Rh(C2H4)2* fragmentation step giving Rh(C2H4)* + C2H4* on an Rh(100) slab | RPBE//rev-vdW-DF2 (remark: this method puts whole depositions too far uphill) | surface reaction energy ΔE, each adsorbate in its own cell: -0.17 eV